First-principles data

We ran DFT-HSE06 on Ag substituting for Sn in a sheet of SnSe (1 in 18) (remark: doubtful) and found that its WF is 4.5 eV.
We ran DFT-PBEsol on the (110) facet of Hf2Mg2Ti (I4/mmm) (4.2 Å film) and found that its WF is 3.6 eV.
We ran DFT (LDA) on the (001) surface of CaInF6 (Fm-3m) (17.2 Å film) (remark: doubtful) and found that its WF is 9.7 eV.
When the (110) facet of LaZn4 (Cmcm) (15.9 Å film) is calculated with DFT-r2SCAN, the WF is 3.5 eV.
We ran DFT-r2SCAN on the (001) surface of LaAlGe2 (Cmcm) (4.7 Å film) and found that its WF is 4.0 eV.
When the (101) facet of Al5Ni2RuTi2 (P4/mmm) (8.6 Å film) is calculated with DFT-r2SCAN, the WF is 3.9 eV.
When the (110) facet of AgMgPdY (F-43m) (12.0 Å film) is calculated with DFT-HSE06, the WF is 3.3 eV.
We ran DFT-r2SCAN on the (11-20) facet of C4MoTaZr2 (R3m) (6.4 Å film) and found that its WF is 3.5 eV.